Calculated properties

We ran PBEsol on InGa₂Al₃PN₅ (space group Cm) and found that its excess enthalpy over a mechanical mixture of P1 InGa₂Al₃P₆ and P1 InGa₂Al₃N₆ is 197.6 meV atom⁻¹. We ran r2SCAN on a (001)-oriented surface of karrooite (MgTi₂O₅) (15.0 Å film) and found that its avg. NN distance rNN is 1.860 Å, its vertical distance between the film's topmost and bottommost nuclei is 13.95 Å and its minimum distance between any two atoms is 1.682 Å. When Al substituting for Zn in Mg2CdZnO4 (space group P4mm) (1 in 4) is calculated with PBE, the lattice constant a is 3.056 Å, the c-axis length is 9.682 Å, the average distance from the dopant site to its 5 nearest neighbors is 1.917 Å and the ΔV_atom/V_atom is 2.462 %. When a (10-10)-oriented surface of In₃Al₃SbP₂As₃ (space group P31m) (12.4 Å film) is calculated with HSE06@PBE, the theoretical minimum direct band gap is 1.857 eV. When the point defect In_{Ti} (site 1 of 2) in HfTi₃O₈ (space group C222) (1 in 9) is calculated with PBEsol, the net spin magnetic moment per cell is 1 μB and the largest on-site spin moment is 0.416 μB. When a (111)-oriented surface of vacancy-ordered double perovskite Cs₂PtI₆ (6.5 Å film) is calculated with PBE (remark: doubtful: it includes the strain energy of another functional's geometry), the surface energy is 0.04 J m⁻². When Pb substituting for Nb (next to 3 C and 3 N) in TaNb2CN2 (space group P3m1) (1 in 8) is calculated with SevenNet-0 (machine-learned potential), the energy of substitution is 4.63 eV. We ran MACE-MPA-0 (machine-learned potential) on the point defect Te_{Cl} in SiPCl (space group P1) (1 in 10) (remark: doubtful: it includes the strain energy of another functional's geometry) and found that its energy of substitution is 1.35 eV. We ran PBE on a (11-20)-oriented surface of In₄NP₂As (space group R3m) (8.2 Å film) and found that its ionization potential is 5.17 eV. We ran PBEsol on Fe₂CoNi₂ (space group I4mm) and found that its N(E) within ~0.2 eV of EF is 0.932 states/eV per atom, its spin polarization near EF is -62.29 % and its largest on-site spin moment is 2.607 μB. We ran PBE on the (001) surface of PtGa (space group P213) (5.0 Å film) and found that its work function Φ is 4.77 eV. When a (010)-oriented surface of TiGeO₄ (space group Cmmm) (9.6 Å film) is calculated with PBE, the ionization potential is 7.62 eV. We ran PET-OMat-S (machine-learned potential) on PdNiGeSi (space group Pmm2) and found that its elastic stiffness coefficient c44 is 67.78 GPa, its Hill-averaged Poisson ratio is 0.339, its vL (polycrystal) is 5.078 km/s, its transverse acoustic velocity vT in polycrystalline form is 2.508 km/s and its θD from elastic constants is 348.9 K. When the (11-20) surface of In2NP (space group P3m1) (3.9 Å film) is calculated with MACE-MPA-0+D3(BJ) (machine-learned potential), the surface energy is 0.69 J m⁻². We ran PBE0@PBE on the neutral point defect v_{Se} (site 3 of 3) in Ga₄TeSe₃ (space group P3m1) (32-atom cell) and found that its theoretical maximum bandgap in the neighbourhood of the Fermi energy is 1.201 eV and its theoretical energy gap between occupied and unoccupied states is 1.201 eV. We ran LDA on a (001)-oriented surface of beta-MoB (space group Cmcm) (7.7 Å film) and found that its N(E) within ~0.2 eV of EF is 0.674 states/eV per atom.